Simulation summary

## C2 In1 S1 Ti4 (P-6m2, hexagonal)
DFT-r2SCAN results
partial DOS of Ti 3d states at EF per eV and Ti atom: 0.45
partial DOS of In 5s states at EF per eV and In atom: 0.028
partial DOS of In 5p states at EF per eV and In atom: 0.11
partial DOS of C 2p states at EF per eV and C atom: 0.019
partial DOS of S 3p states at EF per eV and S atom: 0.022

## C16H14N2O5 (P-1, triclinic)
r²SCAN+rVV10 shifted to the HSE06 gap results
n at 589 nm along the indicatrix axis 18° from the crystallographic c axis: 4.19
refractive index at 589 nm for light polarized at 18° to a: 1.59
refractive index at 589 nm in a direction 21° from the b axis: 3.14

## Cu2 Sc1 Sr1 (P4/mmm, tetragonal)
DFT-r2SCAN results
ε′(633 nm): -0.14
imaginary part of the relative permittivity at 633 nm: 10

## C3 Ta2 Ti2 (C2/m, monoclinic)
DFT-r2SCAN results
remark: metallic, and in good metals electrons carry most of the heat
ratio of bulk modulus to shear modulus: 1.57
P-wave velocity VP: 6.66 km s⁻¹
transverse elastic wave velocity vt: 3.91 km s⁻¹
mean sound speed: 4.33 km s⁻¹
TD: 562 K
minimum lattice contribution to the thermal conductivity: 1.5 W/m-K